Simulation summary

amorphous HfO2 with 6.7 OH per nm², reaction Hf(OiPr)4 → Hf(OiPr)3* + OiPr* (Hf(OiPr)4 = tetraisopropoxohafnium), 2.39 nm² cell, gas at 10 Pa by transition-state theory on HSE06-D3(BJ)//r²SCAN+rVV10 (remark: r2SCAN+rVV10 missed its lab check on sticking probabilities; one patch of a glass that a learned potential made; other bonds change too; the saddle may be that of another motion; with estimated vibrations) -> log k (base 10, k in s⁻¹) for the surface reaction from the adsorbed state at 250 °C -2.3